Computed values

Within r²SCAN, an In atom (neighbours O at 2.07, 2.09, 2.13, 2.14 and 2.24 Å; nearest metal In at 3.01 Å; 5.65 Å from the defect) at an O vacancy (charge +1; the missing O was bonded to 3 In; nearest metals In at 1.9 Å, In at 2.0 Å, In at 2.6 Å, Ga at 2.9 Å and In at 3.1 Å) in low-density non-crystalline InGaZnO₄ (mass density 5.53 g/cm³) (remark: a learned potential made the glass; this form is never the stable one in HSE06) is found to have a s-projected atomic spin population (PAW sphere) of 0.001 electrons, a p-electron spin moment of the atom within its PAW sphere of 0.000 electrons and a d component of the site-projected spin magnetisation (PAW sphere) of 0.001 electrons.